Computed values

[DD-PBE0 on HSE06 geometries] diamond-cubic Ge (space group Fd-3m), S on Ge's site next to interstitial O, at the measured lattice, charge +1, spin 1/2, about C1 symmetry: net unpaired spin on all germanium atoms combined = 0.92 electrons, net unpaired spin on all oxygen atoms combined = 0.01 electrons, net unpaired spin on all sulfur atoms combined = 0.07 electrons
[hybrid DFT (HSE06)] 4H-SiC (space group P63mc), Be on Si's site next to interstitial F, in its lowest form at each charge (remark: it may have changed its form; not checked against measurements): strain-induced shift in formation energy for the lowest-energy defect orientation, uniaxial stress along [100], +1% strain, q = -1, E_F = E_VBM = -61 meV
[r2SCAN+rVV10] clean (1-102)-oriented α-Al2O3 surface, O atom (bonded to H and C, and to Al of the surface) of intact adsorbed acetic acid, surface concentration Γ = 0.82 nm⁻² (remark: at best metastable, as a reacted form is lower): O–H bond length = 0.98 Å, O–C bond length = 1.55 Å, interatomic distance of the O-Al bond (adsorbate to substrate) = 1.89 Å, z coordinate relative to the highest non-hydrogen atom of the slab without adsorbate = 1.4 Å
[HSE06 (partly with r2SCAN force constants) + T-matrix and Boltzmann transport] beta-gallium oxide (space group #12), Fe substituting for Ga, octahedrally coordinated Ga site, +1 charge state, spin with 2 unpaired electrons, without carrier scattering, 1e20 cm⁻³ defects (remark: the same calculation in r2SCAN missed its lab check on dopants that give free carriers; the defect's scattering is probably a little low; leaves out scattering by the defect's spin or reorientation; the change in the bonds probably reaches beyond the atoms calculated): mean defect-induced phonon scattering rate at 1.5 THz = 0.43 ns⁻¹, mean defect-induced phonon scattering rate at 2 THz = 2.3 ns⁻¹, mean defect-induced phonon scattering rate at 3 THz = 8.2 ns⁻¹, mean defect-induced phonon scattering rate at 4 THz = 35 ns⁻¹, mean defect-induced phonon scattering rate at 6 THz = 46 ns⁻¹
[CCSD(T)//ωB97X-D3(BJ)] the gas-phase ion-pair formation e⁻ + ScCl2(NEt2) → ScCl(NEt2)⁺ + Cl⁻ + e⁻ (remark: not checked against measurements): reaction threshold energy from thermochemistry at 0 K = 7.60 eV
[r2SCAN on HSE06 geometries] alpha-quartz silica, S-S pair (S_O–S_O), charge +1, spin 1/2, about C2 symmetry, nucleus: Si with 3 O at 1.59 to 1.60 Å and 1 S at 2.13 Å, 2.13 Å from the atom with the most spin, mean of 2 alike: integrated spin magnetization in the atom's Voronoi volume = -0.001 electrons
[PBEsol ΔSCF on r2SCAN+rVV10 geometries] Cl-covered Si(100)-p(2×1) with all dimers doubly occupied (one Cl per dimer Si), Hf atom (in C13H17HfO; bonded to O and 10 C, and to Cl of the surface) of reacted Hf(MeCp)2Me(OMe) (split into C13H17ClHfO (with Cl from the slab, with no bond to the surface) and CH3 (on Si)), surface concentration Γ = 0.42 nm⁻² (remark: not checked against measurements; other products may be lower; less sure for a transition metal in a compound): core-level Hf 4f7/2 binding-energy shift (relative to Hf bonded to O and 11 C in gaseous Hf(MeCp)2Me(OMe)) = 0.11 eV
[r2SCAN ΔSCF on HSE06 geometries] nitrided SiO2 on the 4H-SiC{0001} faces, C atom (bonded to 4 Si at 1.87 to 1.90 Å; 2.4 Å from the defect's centre; 3.3 Å into the 4H-SiC from the interface at the C face (000-1) of 4H-SiC) at interstitial H (charge 0; spin moment 1 μB; 2.1 Å into the 4H-SiC from the interface at the C face (000-1) of 4H-SiC) in a stack (remark: atoms' shifts narrowly missed their lab check; one small model of the interface; the mean of any spin-split line): ΔBE (C 1s, same atom, with defect minus without) = -0.21 eV
[r2SCAN on PBEsol geometries] niobium (space group #229), O_i at the pure screw dislocation, b = (1/2)⟨111⟩,, b = 1/2⟨111⟩, line direction ⟨111⟩, defect spacing of 8.5 Å along the line (remark: this method missed its lab check in other metals): dislocation binding energy E_b (E_b > 0 means attraction) = 0.08 eV
[optB88-vdW//rev-vdW-DF2] reaction MoH2(EtCp)2* → MoH2(cyclo[C(CH2CH2)CHCHCHCH])(EtCp)* + H* on Mo(110) precovered with 9.1 H per nm², lateral cell area: 1.75 nm² (remark: the same calculation in rev-vdW-DF2 missed its lab check on clean surfaces' barriers): transition-state energy relative to the gas-phase reactant = -3.20 eV, TS energy shift, covered minus clean surface, gas-referenced = 0.60 eV
[harmonic transition-state theory on RPBE//rev-vdW-DF2] reaction AlH(CH3)2* → AlH(CH3)* + CH3* on Al-terminated RuAl(100) precovered with 1.9 dmbd per nm², 1.61 nm² cell, dmbd: 2,3-dimethylbutadiene (remark: the program warned about an electronic state): log10 of the reverse rate coefficient in s⁻¹ per surface site at 300 °C, for unit coverages of the reacting species = 3.2
[PBEsol ΔSCF on r2SCAN+rVV10 geometries] bare hexagonal La2O3(0001), F atom (bonded to 2 La of the surface) of reacted SF6 (split into F4S (on La) and 2 × F (on La)), coverage 0.83 per nm² (remark: its lab check passed, but had no case like this; other products may be lower; a little less sure, as it converged slowly): F 1s binding energy (referenced to the vacuum level of the adsorbate-free surface, calibrated to one measured line) = 688.67 eV
[PBEsol + non-self-consistent spin-orbit coupling on rescaled r2SCAN geometries] tantalum nitride (space group #187), isolated 1.3 nm thick (0001) slab, 9 atomic layers, Ta-terminated on both sides, ordered F adlayer of 6.7 atoms/nm² on the top surface, T = 300 K, transport along [1-100] (remark: not checked against measurements; a slightly lower magnetic state may exist): ballistic conductance divided by width (G_b/W) = 4.67 G₀/nm, area-normalized ballistic conductance = 0.280 ×10¹⁵ S/m², (G_bal/A)/(G_bal/A)_bulk = 14.8, conductivity relative to bulk at the same constant relaxation time = 14.0
[hybrid DFT (HSE06)] β-silicon nitride, P-Ti pair (P_Si–Ti_Si), most stable geometry for each charge state (remark: not checked against measurements): relaxation volume in charge state -2 with the Fermi level at the valence band maximum = 11.4 Å³, trace of the relaxation volume tensor for q = -2, E_F at the CBM = 6.9 Å³
[hybrid DFT (HSE06)] rhombohedral bismuth selenide, Ag substituting for Bi: closest silver–selenium distance, charge state -2 = 2.60 Å, off-centre displacement of the Ag atom at charge -2 = 1.03 Å
[LAK on r2SCAN geometries] amorphous 2:1:3 indium-gallium-zinc oxide, O atom (bonded to 1 In, 1 Ga and 2 Zn; to 2 In, 1 Ga and 2 Zn without the defect; 3.48 Å from the defect) at interstitial H (charge -1; as H on metal; nearest metals Zn at 1.9 Å, In at 1.9 Å, Zn at 2.1 Å, Zn at 2.2 Å and In at 3.4 Å) (remark: such values missed their lab check; a learned potential made the glass; usually not the lowest form at this charge; includes a lasting rearrangement of the glass; the sign means little, as η is near 1): C_Q(¹⁷O) = -1.51 MHz